Computed values

* GaSb (space group F-43m), 90° Shockley partial, Burgers vector 1/6⟨112⟩, line along ⟨110⟩, glide plane (111), core structure: glide set, with the single-period reconstruction, dipole array with cores 21 Å apart: DFT-r2SCAN (remark: the same calculation in HSE06 missed its lab check; the cell has little or no gap, so it may not be converged; bands overlap or are partly filled) highest occupied level relative to the bulk VBM, over both cores (bulk band gap 0.42 eV) 0.04 eV, E_LUMO − E_VBM(bulk), lowest over both cores (bulk Eg = 0.42 eV) 0.03 eV
* ZnTe (zinc telluride) (space group F-43m), vacancy Frank partial, b = 1/3⟨111⟩, line direction ⟨110⟩, stacking fault on (111), lowest-energy core structure found, dislocation dipole array with core separation 20 Å: DFT-r2SCAN (remark: the same calculation in HSE06 missed its lab check) highest occupied level relative to the bulk VBM, over both cores (bulk band gap 1.8 eV) 0.78 eV, E_LUMO − E_VBM(bulk), lowest over both cores (bulk Eg = 1.8 eV) 1.21 eV
* Si (elemental silicon) (space group Fd-3m), 30° partial dislocation of Shockley type, Burgers vector 1/6⟨112⟩, line along ⟨110⟩, glide plane (111), core structure: glide set, with its core atoms paired along the line, dipole array with cores 18 Å apart: dielectric-dependent r2SCAN hybrid on r2SCAN geometries (remark: the same calculation in HSE06 missed its lab check) HOMO position above bulk Ev, bulk bandgap 1.14 eV 0.15 eV, LUMO energy above the bulk valence-band edge, with a bulk bandgap of 1.14 eV 1.10 eV
* ZnS (space group F-43m), 90° Shockley partial, Burgers vector 1/6⟨112⟩, line along ⟨110⟩, glide plane (111), lowest core structure found, dipole array with cores 18 Å apart: DFT-r2SCAN (remark: the same calculation in HSE06 missed its lab check) highest occupied level relative to the bulk VBM, over both cores (bulk band gap 2.71 eV) 1.61 eV, E_LUMO − E_VBM(bulk), lowest over both cores (bulk Eg = 2.71 eV) 2.13 eV
* BAs (boron monoarsenide) (space group F-43m), Lomer dislocation, Burgers vector 1/2⟨110⟩, line along ⟨110⟩, glide plane (001), core structure: 5/7 ring, dipole array with cores 16 Å apart: HSE06 on r2SCAN geometries (remark: this method missed its lab check; the crystal between the cell's cores is strongly sheared) highest occupied level relative to the bulk VBM, over both cores (bulk band gap 1.84 eV) 0.27 eV, E_LUMO − E_VBM(bulk), lowest over both cores (bulk Eg = 1.84 eV) 1.30 eV
* BP (space group F-43m), Lomer edge dislocation, Burgers vector 1/2⟨110⟩, line along ⟨110⟩, glide plane (001), core structure: 5/7 ring, dipole array with cores 15 Å apart: DFT-r2SCAN (remark: the same calculation in HSE06 missed its lab check; the crystal between the cell's cores is strongly sheared) highest occupied level relative to the bulk VBM, over both cores (bulk band gap 1.42 eV) 0.28 eV, E_LUMO − E_VBM(bulk), lowest over both cores (bulk Eg = 1.42 eV) 0.73 eV
* SiC (carborundum) (space group F-43m), 90° partial dislocation of Shockley type, Burgers vector 1/6⟨112⟩, line along ⟨110⟩, glide plane (111), core structure: glide set, with the double-period reconstruction, dipole array with cores 15 Å apart: dielectric-dependent r2SCAN hybrid on r2SCAN geometries (remark: the same calculation in HSE06 missed its lab check) highest occupied level relative to the bulk VBM, over both cores (bulk band gap 2.6 eV) 0.56 eV, E_LUMO − E_VBM(bulk), lowest over both cores (bulk Eg = 2.6 eV) 2.66 eV
* BN (space group F-43m), perfect 60° dislocation, Burgers vector 1/2⟨110⟩, line along ⟨110⟩, glide plane (111), lowest core structure found, dipole array with cores 12 Å apart: DFT-r2SCAN (remark: the same calculation in HSE06 missed its lab check) highest occupied level relative to the bulk VBM, over both cores (bulk band gap 5.0 eV) 1.97 eV, E_LUMO − E_VBM(bulk), lowest over both cores (bulk Eg = 5.0 eV) 2.67 eV
* GaP (space group F-43m), perfect 60° dislocation, Burgers vector 1/2⟨110⟩, line along ⟨110⟩, glide plane (111), core structure: glide set, with a 5/7 ring and a single period, dipole array with cores 19 Å apart: DFT-r2SCAN (remark: the same calculation in HSE06 missed its lab check) highest occupied level relative to the bulk VBM, over both cores (bulk band gap 1.85 eV) 0.22 eV, E_LUMO − E_VBM(bulk), lowest over both cores (bulk Eg = 1.85 eV) 1.11 eV
* InP (space group F-43m), perfect 60° dislocation, Burgers vector 1/2⟨110⟩, line along ⟨110⟩, glide plane (111), core structure: glide set, with a 5/7 ring and a single period, dipole array with cores 20 Å apart: DFT-r2SCAN (remark: the same calculation in HSE06 missed its lab check) highest occupied level relative to the bulk VBM, over both cores (bulk band gap 1.03 eV) 0.22 eV, E_LUMO − E_VBM(bulk), lowest over both cores (bulk Eg = 1.03 eV) 0.89 eV
* CdTe (cadmium(II) telluride) (space group F-43m), 90° partial dislocation of Shockley type, Burgers vector b = 1/6⟨112⟩, ξ = ⟨110⟩, glide on (111), lowest-energy core configuration among those tried, dipole supercell, d_core–core = 21 Å: dielectric-dependent r2SCAN hybrid on r2SCAN geometries (remark: the same calculation in HSE06 missed its lab check; the cell has little or no gap, so it may not be converged) highest occupied level relative to the bulk VBM, over both cores (bulk band gap 1.82 eV) 1.14 eV, E_LUMO − E_VBM(bulk), lowest over both cores (bulk Eg = 1.82 eV) 1.64 eV
* ZnO (zinc monoxide) (space group P6_3mc), threading dislocation with b = 1/3⟨11-23⟩ (mixed type), Burgers vector 1/3⟨11-23⟩, line along [0001], glide plane (1-100), core structure: 5/7 ring, dipole array with cores 18 Å apart: HSE06 on r2SCAN geometries (remark: this method missed its lab check) HOMO position above bulk Ev, bulk bandgap 2.54 eV 0.19 eV, LUMO energy above the bulk valence-band edge, with a bulk bandgap of 2.54 eV 2.40 eV
* Ge (germanium) (space group Fd-3m), 30° partial dislocation of Shockley type, Burgers vector 1/6⟨112⟩, line along ⟨110⟩, glide plane (111), core structure: glide set, with its core atoms paired along the line, dipole array with cores 19 Å apart: dielectric-dependent r2SCAN hybrid on r2SCAN geometries (remark: the same calculation in HSE06 missed its lab check) HOMO position above bulk Ev, bulk bandgap 0.59 eV 0.10 eV, LUMO energy above the bulk valence-band edge, with a bulk bandgap of 0.59 eV 0.45 eV
* GaAs (gallium monoarsenide) (space group F-43m), 90° partial dislocation of Shockley type, Burgers vector 1/6⟨112⟩, line along ⟨110⟩, glide plane (111), core structure: glide set, with the single-period reconstruction, dipole array with cores 20 Å apart: DFT-r2SCAN (remark: the same calculation in HSE06 missed its lab check; the cell has little or no gap, so it may not be converged) highest occupied level relative to the bulk VBM, over both cores (bulk band gap 0.96 eV) 0.20 eV, E_LUMO − E_VBM(bulk), lowest over both cores (bulk Eg = 0.96 eV) 0.24 eV
* GaN (gallium mononitride) (space group P6_3mc), 90° 1/3⟨1-100⟩ partial dislocation on the basal plane, b = 1/3⟨1-100⟩, line direction ⟨11-20⟩, slip plane (0001), lowest-energy core structure found, dislocation dipole array with core separation 15 Å: DFT-r2SCAN (remark: the same calculation in HSE06 missed its lab check) highest occupied level relative to the bulk VBM, over both cores (bulk band gap 2.37 eV) 0.70 eV, E_LUMO − E_VBM(bulk), lowest over both cores (bulk Eg = 2.37 eV) 1.90 eV
* ZnSe (zinc monoselenide) (space group F-43m), perfect dislocation with an angle of 60° between Burgers vector and line direction, Burgers vector 1/2⟨110⟩, line along ⟨110⟩, glide plane (111), core structure: glide set, with a 5/7 ring and a single period, dipole array with cores 20 Å apart: DFT-r2SCAN (remark: the same calculation in HSE06 missed its lab check) highest occupied level relative to the bulk VBM, over both cores (bulk band gap 1.88 eV) 1.05 eV, E_LUMO − E_VBM(bulk), lowest over both cores (bulk Eg = 1.88 eV) 1.23 eV
* AlP (aluminum monophosphide) (space group F-43m), vacancy Frank partial, b = 1/3⟨111⟩, line direction ⟨110⟩, stacking fault on (111), lowest-energy core structure found, dislocation dipole array with core separation 19 Å: dielectric-dependent r2SCAN hybrid on r2SCAN geometries (remark: the same calculation in HSE06 missed its lab check) highest occupied level relative to the bulk VBM, over both cores (bulk band gap 2.58 eV) 1.23 eV, E_LUMO − E_VBM(bulk), lowest over both cores (bulk Eg = 2.58 eV) 2.07 eV